First-principles data

Q: What does r2SCAN give for Zr₃S₂ (space group R32)?
A: The magnetization M is 0.00 μ_B/atom.

Q: What does r2SCAN give for TlBiCl₂F₂ (space group R3̄m)?
A: The magnetization M is 0.00 μ_B/atom.

Task: estimate the r2SCAN+rVV10 result for KCoClF₃ (space group P4bm).
Answer: magnetization M 0.00 μ_B/atom

Task: estimate the r2SCAN+D4 result for ordered Ga₀.₅Al₀.₅Cl₂ (space group Pnna).
Answer: magnetization M 0.00 μ_B/atom

Task: estimate the r2SCAN+rVV10 result for Tl4TiS4 (space group P-1).
Answer: magnetization M 0.00 μ_B/atom

Task: estimate the HSE06+D3 result for wurtzite GaAs (space group P6₃mc).
Answer: magnetization M 0.00 μ_B/atom

Task: estimate the r2SCAN result for SrCo2Al9 (space group P6/mmm).
Answer: magnetization M 0.00 μ_B/atom

Task: estimate the r2SCAN result for Sr₃PbO₄ (space group Pm3̄m).
Answer: magnetization M 0.00 μ_B/atom

Task: estimate the PBEsol result for Zr₂Ge (space group I4/mcm).
Answer: magnetization M 0.00 μ_B/atom

Q: What does r2SCAN give for ZrCu (space group Pm-3m)?
A: The magnetization M is 0.40 μ_B/atom.

Task: estimate the rev-vdW-DF2 result for SbSeBr (space group Pnma).
Answer: magnetization M 0.00 μ_B/atom

Task: estimate the r2SCAN+rVV10 result for Pb₃Bi₂ (space group R3̄m).
Answer: magnetization M 0.00 μ_B/atom